{"formula": "substrate-free ZrO₂ film 6 cation layers thick, cut parallel to the (100) plane of the antipolar Pbca crystal", "case": "Miller indices refer to a 10.1 × 5.3 × 5.1 Å cell, 1×2 supercell, clean surfaces", "xc": "r2SCAN+rVV10", "remark": "not checked against measurements", "surface energy (mean of both faces) [J/m²]": 2.12, "energy relative to the bulk monoclinic (P21/c) phase [meV per cation]": 610.6, "energy of the crystal that it was cut from relative to the bulk monoclinic (P21/c) phase [meV per cation]": 21.0, "magnitude of the difference between its faces' vacuum levels [eV]": 0.00}
{"formula": "HCHO adsorbed on the Al-terminated Al₃Ta(110) surface", "xc": "rev-vdW-DF2", "zero-point energy change on adsorption [eV]": 0.08, "net Bader charge on the adsorbate [e]": -1.54, "work function change on adsorption (one adsorbate per 1.4 nm²) [eV]": 0.02, "highest harmonic wavenumber of the adsorbate [cm-1]": 2943}
{"formula": "ZrBr3 adsorbed on Si-terminated ZrSi2(021) (axes c < a < b)", "xc": "detailed balance with unit sticking on rev-vdW-DF2", "remark": "this method missed its lab check on binding energies", "log10 of the desorption rate constant in s⁻¹ (200 °C)": -19.8, "log10 of the desorption rate constant in s⁻¹ (300 °C)": -13.2, "log10 of the desorption rate constant in s⁻¹ (400 °C)": -8.6}
{"formula": "H₂_i molecule in a-In-Ga-Zn-O at an In:Ga:Zn atomic ratio of 2:1:3", "case": "E_F at the CBM, relative to H₂ gas", "xc": "r2SCAN", "remark": "a learned potential made the glass; not checked against measurements", "standard deviation over sites beside voids of the formation energy (charge 0, where H2 stays whole) [eV]": 0.16}
{"formula": "amorphous SiO2", "case": "reaction Si-O + HF → Si-F + H-O of one molecule with one Si-O bond, at one 1.62 Å bond picked as typical, with the attacked Si bonded to 4 O, and the leaving O to 2 Si at an angle of 128° to the bond", "xc": "rev-vdW-DF2 on r2SCAN+rVV10 geometries", "remark": "not checked against measurements; a learned potential made the glass", "energy of the molecule beside the bond before it reacts (relative to the free gas and the empty glass) [eV]": -0.27}
{"formula": "CH₃C* on Ir(211)", "xc": "r2SCAN+rVV10//rev-vdW-DF2", "remark": "the same calculation in rev-vdW-DF2 missed its lab check", "formation energy (against CH4(g) and H2(g)) [eV]": 0.80}
{"formula": "La₃InC", "sg": "Pm3̄m", "case": "structure optimized with r2SCAN", "xc": "r2SCAN", "ballistic conductance per area (across the (001) plane) [×10¹⁵ S/m²]": 0.199, "ballistic conductance per area (across the (110) plane) [×10¹⁵ S/m²]": 0.196, "ballistic conductance per area (across the (111) plane) [×10¹⁵ S/m²]": 0.199}
{"formula": "a rearranged form of bare β-Si3N4(0001), after replacing 2.0 N per nm² by 3 Cl each", "case": "1.50 nm² cell", "xc": "RPBE//r2SCAN+rVV10", "remark": "a rebuilt layer, which a real surface needn't reach", "shift of the vacuum level from the unmodified surface (against the potential deep in the slab) [eV]": 0.38}